Computed values

Within r²SCAN+U shifted to the HSE06 gap, Sr2Mn(PO4)(P2O7) [P21/c] is found to have an optical absorption edge at 1 μm⁻¹ (direct transitions only) of 3.50 eV, a calculated absorption onset relative to the band gap of 0.52 eV, an optical absorption edge at 10 μm⁻¹ (direct transitions only) of 4.24 eV, a direct absorption coefficient at 589 nm of 0.00 per μm and a maximum theoretical PV efficiency for a 0.5-micrometer-thick absorber (direct absorption only) of 1.8 %.

H4 Mg1 N12 P6 [Cmce, #64] was studied in r²SCAN shifted to the HSE06 gap, where its optical absorption edge at 1 μm⁻¹ (direct transitions only) equals 5.86 eV, its calculated absorption onset relative to the band gap equals 0.22 eV, its optical absorption edge at 10 μm⁻¹ (direct transitions only) equals 6.83 eV, its direct absorption coefficient at 589 nm equals 0.00 per μm and its maximum theoretical PV efficiency for a 0.5-micrometer-thick absorber (direct absorption only) equals 0.0 %.

C18H15FO [Pc, #7] was studied in r²SCAN+rVV10 shifted to the HSE06 gap, where its optical absorption edge at 1 μm⁻¹ (direct transitions only) equals 4.55 eV, its calculated absorption onset relative to the band gap equals 0.01 eV, its optical absorption edge at 10 μm⁻¹ (direct transitions only) equals 4.59 eV, its direct absorption coefficient at 589 nm equals 0.00 per μm and its maximum theoretical PV efficiency for a 0.5-micrometer-thick absorber (direct absorption only) equals 0.0 %.

Within r²SCAN+rVV10 shifted to the HSE06 gap, La1 Rb1 Se2 [P63/mmc, #194] is found to have an optical absorption edge at 1 μm⁻¹ (direct transitions only) of 3.39 eV, a calculated absorption onset relative to the band gap of 0.33 eV, an optical absorption edge at 10 μm⁻¹ (direct transitions only) of 3.49 eV, a direct absorption coefficient at 589 nm of 0.00 per μm and a maximum theoretical PV efficiency for a 0.5-micrometer-thick absorber (direct absorption only) of 1.6 %.

NaLi2AsI6 [R3] was studied in r²SCAN+rVV10 shifted to the HSE06 gap, where its optical absorption edge at 1 μm⁻¹ (direct transitions only) equals 3.11 eV, its calculated absorption onset relative to the band gap equals 0.01 eV, its optical absorption edge at 10 μm⁻¹ (direct transitions only) equals 3.18 eV, its direct absorption coefficient at 589 nm equals 0.00 per μm and its maximum theoretical PV efficiency for a 0.5-micrometer-thick absorber (direct absorption only) equals 3.3 %.

Within r²SCAN+rVV10 shifted to the HSE06 gap, Ga2 I6 Sr1 [R3, #146] is found to have an optical absorption edge at 1 μm⁻¹ (direct transitions only) of 3.51 eV, a calculated absorption onset relative to the band gap of 0.11 eV, an optical absorption edge at 10 μm⁻¹ (direct transitions only) of 3.53 eV, a direct absorption coefficient at 589 nm of 0.00 per μm and a maximum theoretical PV efficiency for a 0.5-micrometer-thick absorber (direct absorption only) of 1.2 %.

Within r²SCAN+rVV10 shifted to the HSE06 gap, As1 Cl3 F2 Rb2 [P-1, #2] is found to have an optical absorption edge at 1 μm⁻¹ (direct transitions only) of 4.51 eV, a calculated absorption onset relative to the band gap of 0.19 eV, an optical absorption edge at 10 μm⁻¹ (direct transitions only) of 4.52 eV, a direct absorption coefficient at 589 nm of 0.00 per μm and a maximum theoretical PV efficiency for a 0.5-micrometer-thick absorber (direct absorption only) of 0.0 %.

Be1 Se1 [P-3m1, #164] was studied in r²SCAN+rVV10 shifted to the HSE06 gap, where its optical absorption edge at 1 μm⁻¹ (direct transitions only) equals 5.19 eV, its calculated absorption onset relative to the band gap equals 1.40 eV, its optical absorption edge at 10 μm⁻¹ (direct transitions only) equals 5.40 eV, its direct absorption coefficient at 589 nm equals 0.00 per μm and its maximum theoretical PV efficiency for a 0.5-micrometer-thick absorber (direct absorption only) equals 0.0 %.

Ag2 Cd1 Cl6 Pb1 [R-3, #148] was studied in r²SCAN shifted to the HSE06 gap with spin–orbit coupling, where its optical absorption edge at 1 μm⁻¹ (direct transitions only) equals 3.88 eV, its calculated absorption onset relative to the band gap equals 0.15 eV, its optical absorption edge at 10 μm⁻¹ (direct transitions only) equals 3.97 eV, its direct absorption coefficient at 589 nm equals 0.00 per μm and its maximum theoretical PV efficiency for a 0.5-micrometer-thick absorber (direct absorption only) equals 0.1 %.

Within r²SCAN+U shifted to the HSE06 gap, Cs2 F4 Mn1 [I4/mmm, #139] is found to have an optical absorption edge at 1 μm⁻¹ (direct transitions only) of 6.35 eV, a calculated absorption onset relative to the band gap of 1.16 eV, an optical absorption edge at 10 μm⁻¹ (direct transitions only) of 7.85 eV, a direct absorption coefficient at 589 nm of 0.00 per μm and a maximum theoretical PV efficiency for a 0.5-micrometer-thick absorber (direct absorption only) of 0.0 %.

Mn2SnCl6 [P-31m] was studied in r²SCAN+U+rVV10 shifted to the HSE06 gap, where its optical absorption edge at 1 μm⁻¹ (direct transitions only) equals 4.08 eV, its calculated absorption onset relative to the band gap equals 0.01 eV, its optical absorption edge at 10 μm⁻¹ (direct transitions only) equals 4.20 eV, its direct absorption coefficient at 589 nm equals 0.00 per μm and its maximum theoretical PV efficiency for a 0.5-micrometer-thick absorber (direct absorption only) equals 0.0 %.

Within r²SCAN+rVV10 shifted to the HSE06 gap, K1 O3 Rb5 [P2/m, #10] is found to have an optical absorption edge at 1 μm⁻¹ (direct transitions only) of 3.51 eV, a calculated absorption onset relative to the band gap of 0.72 eV, an optical absorption edge at 10 μm⁻¹ (direct transitions only) of 3.94 eV, a direct absorption coefficient at 589 nm of 0.00 per μm and a maximum theoretical PV efficiency for a 0.5-micrometer-thick absorber (direct absorption only) of 1.0 %.

C13H21NO2 [P-1] was studied in r²SCAN+rVV10 shifted to the HSE06 gap, where its optical absorption edge at 1 μm⁻¹ (direct transitions only) equals 5.51 eV, its calculated absorption onset relative to the band gap equals 0.00 eV, its optical absorption edge at 10 μm⁻¹ (direct transitions only) equals 5.78 eV, its direct absorption coefficient at 589 nm equals 0.00 per μm and its maximum theoretical PV efficiency for a 0.5-micrometer-thick absorber (direct absorption only) equals 0.0 %.

Within r²SCAN+U shifted to the HSE06 gap, Ni1 O8 S2 Sn1 [C2/m, #12] is found to have an optical absorption edge at 1 μm⁻¹ (direct transitions only) of 5.07 eV, a calculated absorption onset relative to the band gap of 0.07 eV, an optical absorption edge at 10 μm⁻¹ (direct transitions only) of 5.82 eV, a direct absorption coefficient at 589 nm of 0.00 per μm and a maximum theoretical PV efficiency for a 0.5-micrometer-thick absorber (direct absorption only) of 0.0 %.

C3H3CsN2O3S [P21/c, #14] was studied in r²SCAN+rVV10 shifted to the HSE06 gap, where its optical absorption edge at 1 μm⁻¹ (direct transitions only) equals 6.00 eV, its calculated absorption onset relative to the band gap equals 0.08 eV, its optical absorption edge at 10 μm⁻¹ (direct transitions only) equals 6.36 eV, its direct absorption coefficient at 589 nm equals 0.00 per μm and its maximum theoretical PV efficiency for a 0.5-micrometer-thick absorber (direct absorption only) equals 0.0 %.

Within r²SCAN+U+rVV10 shifted to the HSE06 gap, Cl6 Co1 Cs1 La1 [C2, #5] is found to have an optical absorption edge at 1 μm⁻¹ (direct transitions only) of 5.05 eV, a calculated absorption onset relative to the band gap of 0.42 eV, an optical absorption edge at 10 μm⁻¹ (direct transitions only) of 5.78 eV, a direct absorption coefficient at 589 nm of 0.00 per μm and a maximum theoretical PV efficiency for a 0.5-micrometer-thick absorber (direct absorption only) of 0.0 %.

RbBS2 [R-3c] was studied in r²SCAN+rVV10 shifted to the HSE06 gap, where its optical absorption edge at 1 μm⁻¹ (direct transitions only) equals 4.10 eV, its calculated absorption onset relative to the band gap equals 0.27 eV, its optical absorption edge at 10 μm⁻¹ (direct transitions only) equals 4.40 eV, its direct absorption coefficient at 589 nm equals 0.00 per μm and its maximum theoretical PV efficiency for a 0.5-micrometer-thick absorber (direct absorption only) equals 0.0 %.

Ba1 C1 O3 [R3m, #160] was studied in r²SCAN shifted to the HSE06 gap, where its optical absorption edge at 1 μm⁻¹ (direct transitions only) equals 7.12 eV, its calculated absorption onset relative to the band gap equals 0.70 eV, its optical absorption edge at 10 μm⁻¹ (direct transitions only) equals 7.89 eV, its direct absorption coefficient at 589 nm equals 0.00 per μm and its maximum theoretical PV efficiency for a 0.5-micrometer-thick absorber (direct absorption only) equals 0.0 %.

Be1 Ca1 F4 [I41/amd, #141] was studied in r²SCAN shifted to the HSE06 gap, where its optical absorption edge at 1 μm⁻¹ (direct transitions only) equals 10.65 eV, its calculated absorption onset relative to the band gap equals 0.29 eV, its optical absorption edge at 10 μm⁻¹ (direct transitions only) equals 11.17 eV, its direct absorption coefficient at 589 nm equals 0.00 per μm and its maximum theoretical PV efficiency for a 0.5-micrometer-thick absorber (direct absorption only) equals 0.0 %.

Ac1 Br1 C1 N2 [P21/m, #11] was studied in r²SCAN shifted to the HSE06 gap, where its optical absorption edge at 1 μm⁻¹ (direct transitions only) equals 5.26 eV, its calculated absorption onset relative to the band gap equals 0.32 eV, its optical absorption edge at 10 μm⁻¹ (direct transitions only) equals 5.44 eV, its direct absorption coefficient at 589 nm equals 0.00 per μm and its maximum theoretical PV efficiency for a 0.5-micrometer-thick absorber (direct absorption only) equals 0.0 %.

Ca1 O6 Pb2 Te1 [P21/c, #14] was studied in r²SCAN shifted to the HSE06 gap, where its optical absorption edge at 1 μm⁻¹ (direct transitions only) equals 4.35 eV, its calculated absorption onset relative to the band gap equals 0.00 eV, its optical absorption edge at 10 μm⁻¹ (direct transitions only) equals 4.57 eV, its direct absorption coefficient at 589 nm equals 0.00 per μm and its maximum theoretical PV efficiency for a 0.5-micrometer-thick absorber (direct absorption only) equals 0.0 %.

Within r²SCAN+rVV10 shifted to the HSE06 gap, hydromagnesite (Mg5(CO3)4(OH)2·4H2O) is found to have an optical absorption edge at 1 μm⁻¹ (direct transitions only) of 7.50 eV, a calculated absorption onset relative to the band gap of 0.96 eV, an optical absorption edge at 10 μm⁻¹ (direct transitions only) of 8.32 eV, a direct absorption coefficient at 589 nm of 0.00 per μm and a maximum theoretical PV efficiency for a 0.5-micrometer-thick absorber (direct absorption only) of 0.0 %.

Within r²SCAN+U shifted to the HSE06 gap, CrP2O6 [C2/c] is found to have an optical absorption edge at 1 μm⁻¹ (direct transitions only) of 3.65 eV, a calculated absorption onset relative to the band gap of 0.32 eV, an optical absorption edge at 10 μm⁻¹ (direct transitions only) of 3.75 eV, a direct absorption coefficient at 589 nm of 0.00 per μm and a maximum theoretical PV efficiency for a 0.5-micrometer-thick absorber (direct absorption only) of 0.5 %.

Br1 O4 Tl1 [Pnma, #62] was studied in r²SCAN shifted to the HSE06 gap, where its optical absorption edge at 1 μm⁻¹ (direct transitions only) equals 4.94 eV, its calculated absorption onset relative to the band gap equals 0.14 eV, its optical absorption edge at 10 μm⁻¹ (direct transitions only) equals 5.23 eV, its direct absorption coefficient at 589 nm equals 0.00 per μm and its maximum theoretical PV efficiency for a 0.5-micrometer-thick absorber (direct absorption only) equals 0.0 %.

C4H12N2O10Se2V2 [P21/c, #14] was studied in r²SCAN+rVV10 shifted to the HSE06 gap, where its optical absorption edge at 1 μm⁻¹ (direct transitions only) equals 4.30 eV, its calculated absorption onset relative to the band gap equals 0.06 eV, its optical absorption edge at 10 μm⁻¹ (direct transitions only) equals 4.36 eV, its direct absorption coefficient at 589 nm equals 0.00 per μm and its maximum theoretical PV efficiency for a 0.5-micrometer-thick absorber (direct absorption only) equals 0.0 %.

Within r²SCAN shifted to the HSE06 gap with spin–orbit coupling, C2HN3PbS [Pbca, #61] is found to have an optical absorption edge at 1 μm⁻¹ (direct transitions only) of 2.77 eV, a calculated absorption onset relative to the band gap of 0.00 eV, an optical absorption edge at 10 μm⁻¹ (direct transitions only) of 3.44 eV, a direct absorption coefficient at 589 nm of 0.00 per μm and a maximum theoretical PV efficiency for a 0.5-micrometer-thick absorber (direct absorption only) of 7.4 %.

Bi1 Br6 Ca1 K1 [P-31c, #163] was studied in r²SCAN shifted to the HSE06 gap with spin–orbit coupling, where its optical absorption edge at 1 μm⁻¹ (direct transitions only) equals 3.47 eV, its calculated absorption onset relative to the band gap equals 0.04 eV, its optical absorption edge at 10 μm⁻¹ (direct transitions only) equals 3.47 eV, its direct absorption coefficient at 589 nm equals 0.00 per μm and its maximum theoretical PV efficiency for a 0.5-micrometer-thick absorber (direct absorption only) equals 1.4 %.

K3LiNp2O6 [C2/m] was studied in r²SCAN shifted to the HSE06 gap, where its optical absorption edge at 1 μm⁻¹ (direct transitions only) equals 3.35 eV, its calculated absorption onset relative to the band gap equals 0.02 eV, its optical absorption edge at 10 μm⁻¹ (direct transitions only) equals 3.42 eV, its direct absorption coefficient at 589 nm equals 0.00 per μm and its maximum theoretical PV efficiency for a 0.5-micrometer-thick absorber (direct absorption only) equals 2.0 %.

Within r²SCAN+rVV10 shifted to the HSE06 gap, ZnTc2O8 [P-3m1] is found to have an optical absorption edge at 1 μm⁻¹ (direct transitions only) of 4.72 eV, a calculated absorption onset relative to the band gap of 0.09 eV, an optical absorption edge at 10 μm⁻¹ (direct transitions only) of 4.76 eV, a direct absorption coefficient at 589 nm of 0.00 per μm and a maximum theoretical PV efficiency for a 0.5-micrometer-thick absorber (direct absorption only) of 0.0 %.

Within r²SCAN+rVV10 shifted to the HSE06 gap, Br2 I2 K2 Sn1 [C2/m, #12] is found to have an optical absorption edge at 1 μm⁻¹ (direct transitions only) of 2.94 eV, a calculated absorption onset relative to the band gap of 0.16 eV, an optical absorption edge at 10 μm⁻¹ (direct transitions only) of 3.59 eV, a direct absorption coefficient at 589 nm of 0.00 per μm and a maximum theoretical PV efficiency for a 0.5-micrometer-thick absorber (direct absorption only) of 4.9 %.

Ag2 O3 Se1 [P21/c, #14] was studied in r²SCAN shifted to the HSE06 gap, where its optical absorption edge at 1 μm⁻¹ (direct transitions only) equals 3.98 eV, its calculated absorption onset relative to the band gap equals 0.64 eV, its optical absorption edge at 10 μm⁻¹ (direct transitions only) equals 4.41 eV, its direct absorption coefficient at 589 nm equals 0.00 per μm and its maximum theoretical PV efficiency for a 0.5-micrometer-thick absorber (direct absorption only) equals 0.2 %.

Within r²SCAN shifted to the HSE06 gap, Cs4Be3O5 [C2/c] is found to have an optical absorption edge at 1 μm⁻¹ (direct transitions only) of 5.09 eV, a calculated absorption onset relative to the band gap of 0.33 eV, an optical absorption edge at 10 μm⁻¹ (direct transitions only) of 5.53 eV, a direct absorption coefficient at 589 nm of 0.00 per μm and a maximum theoretical PV efficiency for a 0.5-micrometer-thick absorber (direct absorption only) of 0.0 %.